Crystal	Space group	System	Functional	Theoretical energy gap [eV]
NaAlSe2	I-42d, no. 122	-	rev-vdW-DF2	2.61
LaIrAl3	-	(100) surface slab, ca. 9 Å thick, outermost aluminum exchanged for indium	DFT-HSE06	0.00
ordered Ge0.4Si0.6 (110) surface	C2/c, no. 15	9.3 Å layer with hydrogen surface passivation	HSEsol	1.89
SrPbSe2	R-3m, no. 166	-	DFT (LDA)	1.44
Sn4PSe3 (100) surface	I4/mmm, no. 139	slab thickness = 8.7 Å	HISS	0.00
Ni8N (111) surface	Fm-3m, no. 225	slab thickness = 16.4 Å	DFT-HSE06	0.00
Nb4ZnSi (101) surface	P4/mcc, no. 124	slab thickness = 3.9 Å	DFT-HSE06	0.00
BaMgAu2	-	(11-20) surface slab, thickness t ≈ 14 Å (ordered-cell indices)	HSE12	0.00